Calculated properties

When a Ni interstitial defect (Ni_{i}) in α-Ga2O3 [No. 167] (1 × 10^20 defects per cm^3, each with charge +2 and 2 unpaired electrons, no scattering by free carriers, mean over crystal directions) is calculated with r2SCAN + T-matrix and Boltzmann transport (remark: this method missed its lab check on dopants that give free carriers; the defect's scattering is probably a little low; leaves out scattering by the defect's spin or reorientation), the phonon thermal conductivity kph at room temperature for a Casimir length of 20 nm is 5.10 W/m-K, the phonon thermal conductivity kph at room temperature for a Casimir length of 100 nm is 7.54 W/m-K and the phonon thermal conductivity kph at room temperature for a Casimir length of 1000 nm is 11.1 W/m-K. When C-site Na (Na_{C}) in beta-SiC (net charge +2 e, 1 unpaired e⁻, Na relaxed away from the ideal site, free-carrier scattering not included) is calculated with r2SCAN + T-matrix and Boltzmann transport (remark: this method missed its lab check on dopants that give free carriers; the defect's scattering is probably a little low; leaves out scattering by the defect's spin or reorientation; rough, as it's largely extrapolated to long waves; rough, as an atom is too loosely held to be harmonic), the phononic thermal conductivity at room temperature with 1 × 10²¹ defects per cubic centimetre is 50.7 W/m-K. We ran r2SCAN + T-matrix and Boltzmann transport on Zn-site Fe (Fe_{Zn}) in zinc indium gallium oxide ZnInGaO4 [No. 160] (modeled as ordered, net defect charge +1 e, 2S = 5, defects at 1 × 10²⁶ m⁻³, scattering by free carriers omitted) (remark: this method missed its lab check on dopants that give free carriers; the defect's scattering is probably a little low; leaves out scattering by the defect's spin or reorientation; the real, disordered material conducts heat much less well) and found that its phonon thermal conductivity parallel to the c-axis at room temperature is 16.8 W/m-K.